| crystal | space group | system | theory | isotropic ¹³C hyperfine coupling a [MHz] | axial ¹³C hyperfine coupling b (A∥ = a + 2b) [MHz] | net spin on the atom (in its Voronoi cell) [electrons] | net s spin on the atom (in its PAW sphere) [electrons] | net p spin on the atom (in its PAW sphere) [electrons] |
|---|---|---|---|---|---|---|---|---|
| C | Fd-3m | Be on C's site next to a vacancy of C, charge -3, spin 1/2, about Cs symmetry, nucleus: C with 3 C at 1.49 to 1.52 Å, with the most spin, mean of 2 alike | HSE06 | 209 | 37.3 | 0.346 | 0.035 | 0.207 |